- CaFe3Ti4O12 (Im-3): r2SCAN+U EFG Vzz (Ca) 0.00 ×10²¹ V/m², EFG Vzz (Fe) -18.3 ×10²¹ V/m², asymmetry parameter of the electric field gradient at Fe 0.55, EFG Vzz (Ti) -0.33 ×10²¹ V/m², asymmetry parameter of the electric field gradient at Ti 0.00, size of the Ti NMR quadrupolar coupling CQ 1.96 MHz
- Pu2N2Te (I4/mmm): DFT-r2SCAN plasma frequency 0.90 eV, square root of the mean-square Fermi velocity 1.36 ×10⁵ m/s, ρλ 101 ×10⁻¹⁶ Ω m², ωp,min 0.68 eV, plasma frequency along the direction where it is highest 1.00 eV, best-axis ρλ 90.0 ×10⁻¹⁶ Ω m²